* TiNbCN [P2<sub>1</sub>/m]: r2SCAN EPC constant λ 0.656, electronic mean free path ℓ at room temperature 4.352 nm
* SrPdCuZn [R3m]: PET-OMAD-S (machine-learned potential) bulk modulus 54 GPa